Formula	Symmetry	System	Theory	Remark	Result
NiAg2Sn3	P3m1	-	MACE-MPA-0 (machine-learned potential)	-	volume 22 Å³/atom
Ti8Pt	I4/mmm	-	SCAN+rVV10	-	electronic density of states near the Fermi level (within about 0.2 eV) 1.683 states/eV per atom
BaWPO6	P312	-	SCAN	doubtful: it includes the strain energy of another functional's geometry	ΔEf -2.5 eV per atom
Mn2FeAs	F-43m	-	PBEsol	-	cell parameter a 5.637 Å; density ρ 8.925 g cm⁻³; average nearest-neighbor distance 2.441 Å; shortest Fe–neighbor distance in the first coordination shell 2.441 Å; d_max from Fe to its first coordination shell 2.441 Å
SnZrO3	Amm2	+0.5% biaxial strain in the (010) plane	HSE06	-	volume 15 Å³/atom
MnIr3O8	R-3m	+1% uniaxial strain along [11-20]	MS-B86bl	-	computed E_gap 0.0 eV
BaSrScSbO6	R3	-	PBEsol	-	ΔEf -2.8 eV per atom
CsCdZn3As3	Pmm2	-	r²SCAN	-	computed E_gap 0.3 eV
V4Pd4AgAu3	C2	+0.5% biaxial strain in the (001) plane	r²SCAN	doubtful	volume 15 Å³/atom
MgSn5Se6	C2/m	applied [100]–[010] shear of +3.6%	HSE06	-	computed E_gap 0.4 eV
Rh2TiGe	Fm-3m	-	r²SCAN	-	electronic density of states near the Fermi level (within about 0.2 eV) 1.220 states/eV per atom; average electron speed at the Fermi level 1.820 10⁵ m/s
tetragonal BaTiO3	-	+2.4% [110] uniaxial strain	PBEsol	doubtful	shortest Ti–neighbor distance in the first coordination shell 1.860 Å; d_max from Ti to its first coordination shell 2.128 Å